Simulation summary

crystal  symmetry  theory  mean atomic volume [Å³ per atom]
GaAlBi  P-1  DFT-r2SCAN  23.8
TlTaOCl4  C2  r2SCAN+rVV10  23.6
Rb2NaCrO4  P21  r2SCAN+U  17.4
ordered K0.5Na2.5Bi  P3m1  r2SCAN+rVV10  32.5
MgCd2PuO6  R3  DFT-r2SCAN  12.7
Cs3Au3Tl  C2/m  DFT-r2SCAN  37.5
ordered CaRuSn0.5Si0.5  P4mm  DFT-r2SCAN  22.0
TlPb2LaSe4  P2/m  r2SCAN+rVV10  29.8
Gd2ReC2  Pnma  DFT-r2SCAN  17.1
Sr2Pd4CuSi3  P-4m2  DFT-r2SCAN  18.5
YPd5Ga2  I4/mmm  DFT-r2SCAN  15.8
CaFeIrSi2  I-4m2  DFT-r2SCAN  16.2
V2Fe4Al3  P-3m1  DFT-r2SCAN  12.4
LaYPdGa  Amm2  DFT-r2SCAN  25.1
EuReN3  C2/c  DFT-r2SCAN  15.8
La2Pd4Zn3Ge  P-4m2  DFT-r2SCAN  19.5